First-principles data

Calculations on Zn substituting for In in PdAu2In in I-4m2 (1 in 8) with r²SCAN+SOC yield a substitution energy of 0.15 eV.
With rev-vdW-DF2, we obtain for Hᵢ⁰ in Ta₈Pt in I4/mmm, #139 (27 atoms/cell) a density of states within about 0.4 eV of the Fermi level of 0.765 states/eV per atom.